DFT results

At the r²SCAN level, ilmenite-type MnMgO$_3$ shows an energy of a vacancy of O in a face of 3.30 eV.
At the r²SCAN level, Ti$_5$BaO$_{11}$ (space group P2$_1$/c) shows an energy of a vacancy of O in a face of 3.89 eV.
At the r2SCAN+U level, wolframite-type NiMoO4 (space group P2/c) (element: O) shows an energy of a vacancy of O in a face of 3.86 eV.
According to r2SCAN+U, Sr2NiMoO6 (space group I4/m) has an energy of a vacancy of O in a face of 2.81 eV.
According to r2SCAN+U, Ca2VO4 (space group P21/c) (element: O) has an energy of a vacancy of O in a face of 4.79 eV.
At the r²SCAN level, KCrUO$_9$N (space group P2$_1$/c) shows an energy of a vacancy of O in a face of 1.19 eV.
At the r2SCAN+U level, SnCrAsO$_6$ (space group P312) (element: O) shows an energy of a vacancy of O in a face of 0.95 eV.
According to r2SCAN+U, Cr$_2$MnO$_4$ (space group Fd-3m) has an energy of a vacancy of O in a face of 5.33 eV.